Simulation summary

hcp Ru(0001) / one sheet of graphene / fcc Rh(111) junction, bottom first, surface-cell ratio 13:16:13, strained no more than 0.8%, each crystal rotated 14° then 14° from the previous one measured between close-packed rows, zigzag rows of the sheet by r2SCAN+rVV10 (remark: an idealized interface; a layer is distorted or partly rebuilt) -> interlayer spacing (between the lower Ru and the graphene) 2.55 Å, shortest Ru-C distance (between the lower Ru and the graphene) 2.19 Å
anatase TiO2 with 2 Al for Ti and 1 Mo for Ti in 16 formula units, lowest arrangement found, stress-free, space group P-4m2 by r2SCAN+rVV10 (remark: not checked against measurements) -> ECoN(Al) 6, maximum displacement of aluminum atoms from their ideal sites 0.03 Å, mean bond distance around Mo 1.904 Å, min. Mo bond length 1.888 Å, ECoN(Mo) 6, maximum displacement of molybdenum atoms from their ideal sites 0.00 Å
a regular In-O bond near the interface of amorphous Al2O3 on amorphous In3GaZn2O8, 1.7 Å into the amorphous In3GaZn2O8 from interface 1, total charge 0, reaction: In-O + H2 → In-H + H-O by r2SCAN+rVV10 (remark: one path at one site in one model; may include a change elsewhere in the stack; the end is hardly a minimum; not checked against measurements) -> ΔEFS vs. neutral site + H2(g) 1.25 eV
an isolated pair of neutral Ni and Mo atoms, lowest electronic state found, relative to the separate atoms by scalar-relativistic CCSD(T) (remark: not checked against measurements; less sure, as one determinant describes the pair poorly) -> interatomic potential at 0.9 Å 178.6 eV, interatomic potential at 1 Å 107.4 eV, interatomic potential at 1.1 Å 65.02 eV, interatomic potential at 1.2 Å 39.12 eV, interatomic potential at 1.3 Å 23.22 eV, interatomic potential at 1.6 Å 4.029 eV
dissociative splitting of N2(ads) to 2 N(ads) over Al-terminated Al3Ti (110) by rev-vdW-DF2 (remark: this method missed its lab check) -> reaction barrier measured from the adsorbed reactant 0.30 eV, transition-state level on the energy profile, with the gas-phase reactant as zero -0.43 eV
an adlayer of SiH on Si-terminated C54-TiSi2(111), 1.36 nm² cell by rev-vdW-DF2 -> Φ at 0.7 adsorbates per nm² 4.62 eV, average Bader charge per adsorbate at a coverage of 0.7 nm⁻² -0.25 e
isolated Ge adatom on Ir(111) by transition-state theory on RPBE with r2SCAN+rVV10's prefactor (remark: the same calculation in r2SCAN+rVV10 missed its lab check on barriers; only a scale, as the barrier is under 3 kT) -> hop frequency per pathway in the easiest direction at 400 °C 1.4e+11 s⁻¹
pair of neutral Ir and Hg atoms in vacuum, lowest potential curve found, separated-atom asymptote set to zero by scalar-relativistic r2SCAN (remark: not checked against measurements) -> interatomic potential at 0.45 Å 8066.1 eV, interatomic potential at 0.5 Å 5593.6 eV, interatomic potential at 0.6 Å 2892.9 eV, interatomic potential at 0.7 Å 1613.4 eV, interatomic potential at 0.8 Å 938.9 eV, interatomic potential at 0.9 Å 564.4 eV
RP Ca3Ti2O7, Cmc21, zero stress, ideal RP cell axes, a ≤ b by DFT-LDA (remark: the same calculation in PBEsol on the r2SCAN+rVV10 structure missed its lab check) -> optical dielectric constant along the a axis 5.53, ion-clamped dielectric constant along b 5.53, optical dielectric constant along the c axis 5.27
amorphous InGaZnO4 with an OH coverage of 6.9 nm⁻², etch step *Zn + *OH + HF(g) + H2O(g) → *Zn-F + H2O(g) + H2O(g) (HF turning OH into H2O, with H2O as the proton's relay, with its F going to Zn), in-plane supercell area: 1.16 nm2 by r2SCAN+rVV10 (remark: not checked against measurements; a better way to the gas may need less; one patch of a glass that a learned potential made; the surface is metastable, as it has a lower form) -> desorption energy of the two gaseous products together 2.42 eV
C6H6* + O* → cyclo[CCHCHCHCHCH]* + OH* on the Rh(111) surface by RPBE//rev-vdW-DF2 (remark: not checked against measurements) -> reaction energy relative to isolated adsorbed species, without coadsorbate interactions 1.00 eV
calcium monosilicide [Cmcm], vacancy on the Ca sublattice (VCa) by r2SCAN + defect scattering theory (remark: not checked against measurements) -> direction-averaged residual resistivity per atomic percent in the dilute limit 33.6 μΩ cm per at.%, Δρ0,a/c in the dilute limit 34.7 μΩ cm per at.%, residual resistivity increase per at.% of defects along [010], dilute limit 46.5 μΩ cm per at.%, c-axis residual resistivity per atomic percent in the dilute limit 19.6 μΩ cm per at.%
dissociative electron attachment to gas-phase CFCl2Br yielding Br⁻ and CFCl2 by CCSD(T)//ωB97X-D3(BJ) (remark: not checked against measurements) -> thermochemical reaction threshold ΔE(0 K) -0.75 eV
a-Si3N4 with 4.3 NH2/nm² and 4.3 NH/nm², tricarbonyl(trimethylenemethane)ruthenium adsorbed on a full inhibitor layer of acetylacetone (enol) (bound by Hacac + NH2* → C5H7O2* + NH3; 3.4 per nm²), less one molecule per cell,, 1.16 nm² periodic slab model by transition-state theory on r2SCAN+rVV10 (remark: not checked against measurements; one patch of a glass that a learned potential made; the slab has a lower form; with estimated vibrations) -> Ea(molecular desorption, 250 °C) in the Arrhenius rate law 0.55 eV, log10 of the prefactor of molecular desorption in s⁻¹ at 250 °C 17.6, lg(k_des/s⁻¹), molecular desorption, T = 150 °C 11.0, lg(k_des/s⁻¹), molecular desorption, T = 250 °C 12.3
SiBr2I2_ads → SiBrI2_ads + Br_ads on silicon-terminated TaSi2(10-12) by rev-vdW-DF2 (remark: not checked against measurements) -> reaction energy relative to isolated adsorbed species, without coadsorbate interactions -1.54 eV
a-In–Ga–Zn–O with cation ratio In:Ga:Zn = 2:1:1, In atom (bonded to 5 O at 2.11 to 2.37 Å), sample 4, generated by quenching, no defect introduced by r2SCAN meta-GGA (remark: such values missed their lab check, which had only other elements; a learned potential made the glass) -> nuclear quadrupole interaction constant C_Q(¹¹⁵In) -210 MHz, EFG tensor asymmetry 0.51
one In atom on free-standing monolayer h-BN with a single B vacancy by rev-vdW-DF2 on r2SCAN+rVV10 geometries (remark: the same calculation in r2SCAN+rVV10 missed its lab check) -> −ΔE_ads at the most stable site, relative to the free atom 5.81 eV, ETS − E_free atom for penetration through the sheet -4.46 eV, energy relative to an adatom on the pristine sheet at its deepest site -5.52 eV, transition-state energy for passing through the sheet, relative to an adatom on the pristine sheet -4.17 eV
ordered Hf0.5Zr0.5O2 [Pc], W incorporated on the Hf sublattice paired with a vacancy on the Zr sublattice (WHf–VZr), chemically ordered alloy, most stable configuration at every charge state by HSE06 hybrid DFT (remark: an unsure charge correction; its two charges lie on unlike sites or axes; not checked against measurements) -> shift per unit pressure of the (-3/-4) defect level measured from the valence band edge, ET − EV 13 meV/GPa, d(EC − ET)/dp, -3/-4 level -2 meV/GPa
defect complex of an oxygen vacancy and an added fluorine atom near the a-HfO2/a-InGa3Zn2O8 heterointerface, within non-crystalline InGa3Zn2O8, 1.4 Å from interface no. 1 by HISS (remark: one site in one model; includes a wider rearrangement of the stack; not checked against measurements) -> detachment energy of fluorine as a free atom, with the charge state staying at +1 5.85 eV, energy required to remove the F atom to a free atom, with the Fermi level at the CBM of amorphous InGa3Zn2O8 4.48 eV
*CH3NH2 → *CH3NH + *H over Mo(321) by harmonic transition-state theory on rev-vdW-DF2 (remark: this method missed its lab check on barriers) -> log10 kf(200 °C) in s⁻¹ 7.4, log10 kf(300 °C) in s⁻¹ 8.3, log10 kf(400 °C) in s⁻¹ 9.0, lg(k_rev/s⁻¹) at 300 °C, site-normalised, unit coverages -3.3, log10 of the reaction probability per gas-surface collision at 300 °C 0.0
Mo(NMe2)4 adsorbed on bare θ-TaN(0001), ending in Ta, coverage 1.12 per nm², reacted: split into MoC6H18N3 (on Ta) and C2H6N (on Ta), 1 Mo-N bond opened by rev-vdW-DF2 (remark: the same calculation in r2SCAN+rVV10 missed its lab check; the surface is metastable, as it has a lower form; other products may be lower) -> energy of reactive adsorption from the gas phase, negative for exothermic adsorption -5.06 eV
oxidative attack of peracetic acid on the Si–Ge bond of SiH(GeH3)(OH)–GeH3 (a cluster mimicking SiGe) in aqueous medium, 3 extra explicit H2O, [etchant] = 1 M, multistep oxidation pathway by PBE0-D3(BJ)/SMD//B3LYP-D4 (remark: this method missed its lab check; ωB97M-V's barriers for Ge and SiGe are far above those from measured etch rates) -> Δ‡G at 25 °C (greatest increase from the reactants or any preceding local minimum) 70.7 kJ mol⁻¹, log10 of the Eyring rate constant per bond (s⁻¹) at 25 °C and 1 M etchant 0.4
gas-phase dissociative electron attachment e⁻ + MoCp2(NH2)2 → MoCp2(NH2) + NH2⁻ by ωB97M-V//ωB97X-D3(BJ) (remark: not checked against measurements) -> thermochemical reaction threshold ΔE(0 K) 1.31 eV
silanol-terminated SiO2 (α-cristobalite, (101) face) with 4.9 single ≡Si–OH sites per nm², Si atom (in C2H6NSi; bonded to H, N and C, and to O of the surface) of the adsorbed product of the step O-SiH(NMe2)2* → O-SiH(NMeCH2)* + HNMe2 (earlier: SiH(NMe2)3 binds at O-H and loses NMe2 as HNMe2), at a coverage of 0.61/nm² by r2SCAN on r2SCAN+rVV10 geometries (remark: the product may have lower forms) -> ground-state Bader charge of Si 2.86 e, q_Bader(Si) with the core hole (hole charge included) 2.47 e, Bader electron gain ΔN of the adsorbate in response to core ionization (overestimates the transferred charge) 0.25
clean Co(0001) surface, etch step CHF3(g) → CHF2 (on 2 Co) + F (on 3 Co) (CHF3 breaking its C-F bond), in-plane supercell area: 0.84 nm2 by r2SCAN+rVV10 (remark: not checked against measurements) -> activation energy from the adsorbed state 1.35 eV, apparent activation barrier relative to the separated reactants 1.11 eV, barrier height for the reverse reaction 1.85 eV, max_(i<j) (Ej − Ei) along the reaction path 1.35 eV
dissociative electron attachment to gas-phase AlH2F yielding H⁻ and AlHF by PBE0-D3(BJ)//ωB97X-D3(BJ) (remark: not checked against measurements) -> thermochemical reaction threshold ΔE(0 K) 2.79 eV
rutile-type TiO2 with 1 Al on the Ti sublattice and 1 F on the O sublattice per 8-formula-unit cell, lowest-energy arrangement considered, 0% biaxial epitaxial strain, (110) film, space group Cm, No. 8, ideal rutile axes ordered a ≤ b by DFT-LDA (remark: not checked against measurements) -> cell length a 4.537 Å, b-axis length 4.537 Å, c 2.914 Å, Vf.u. 30.00 Å³, greatest deviation of any interaxial angle from 90° 0.8 degrees
clean Ge(001) 2×1, reaction GeCl2(g) → GeCl2* (addition to dangling bonds; the Ge atom bridges the two sites) at neighbouring atoms of two dimers in one row (bare Ge and bare Ge), 2.56 nm² simulation cell by rev-vdW-DF2//r2SCAN+rVV10 (remark: not checked against measurements; one of the step's bonds has already formed) -> ΔE_ads before reaction (negative if bound) -0.80 eV
aluminium arsenide, P interstitial (P(i)) by r2SCAN meta-GGA (remark: the spin is unsure; a lower state may be missing; the guest may have taken a host atom's site) -> unpaired electron count at charge +1 0.0
Cu(SO4)2(H2O)4²⁻ (aq), octahedral, doublet, ligand bound by 2 sulfuryl O; ligand, in any protonation state: sulfate by B3LYP-D4/C-PCM with no outer waters -> bond length from Cu to the ligand's sulfuryl O 1.983 Å, length of the shortest Cu–OH₂ bond 2.051 Å, longest Cu–water bond distance 2.418 Å
α-aluminum(III) oxide, O self-interstitial paired with an O self-interstitial (O(i)–O(i)), charge +1, spin 1/2, about C1 symmetry, nucleus: O with 1 O at 1.33 Å and 2 Al at 1.82 to 2.16 Å, 1.33 Å from the atom with the most spin by HSE06 hybrid DFT -> principal component of A(¹⁷O) with the smallest absolute value 23.8 MHz, ¹⁷O principal hyperfine coupling constant (middle by magnitude) 27.3 MHz, ¹⁷O A-tensor eigenvalue of largest magnitude -126 MHz, core-polarization contribution to the ¹⁷O isotropic hyperfine coupling constant 39.2 MHz
[B(C6H5O2)(OH)2]⁰(aq), trigonal planar, singlet, ligand bound by 1 phenolic O, protonated at phenolic O; ligand, in any protonation state: catecholate by B3LYP-D4/C-PCM with 12 explicit outer waters -> mean bond length from B to the ligand's phenolic O 1.388 Å, mean B–O(hydroxido) bond length 1.363 Å, total number of HBs donated to the outer solvating waters 3, number of H-bonds accepted from outer-shell waters 3